Calculated properties

HCOOH adsorbed on Si(100)-(2×1), with one NH2 and one H on each dimer, and every NH2 on the same side of the row, coverage 0.85 per nm², intact
functional: ωB97M-V//r2SCAN+rVV10
remark: not checked against measurements; at best metastable, as a reacted form is lower in r2SCAN+rVV10
adsorption energy (negative if bound): -0.62 eV